1. Cs₄Cu₂SbBi (Amm2), neutral antimony vacancy, 32 atoms per supercell, pure elements as reference: PBEsol defect formation energy 2.8 eV
2. Si₇C₃Ge₄ (Cm), neutral silicon vacancy (site 7 of 7), 42 atoms per supercell, pure elements as reference: r2SCAN+SOC (remark: doubtful: it includes the strain energy of another functional's geometry) defect formation energy 1.6 eV